First-principles data

Nb4N3 (No. 139), F in an interstitial position, another low site, F next to 6 Nb and 12 N, 2.07 Å from the nearest ideal Nb site; r²SCAN; closest F-Nb contact: 2.42 Å; closest F-N contact: 3.05 Å